DFT results

| Formula | Symmetry | Theory | E<sub>form</sub> [eV atom⁻¹] |
|---|---|---|---|
| KCdFBrCl | P1, No. 1 | PET-MAD-S 1.6 (machine-learned potential) | -2.00 |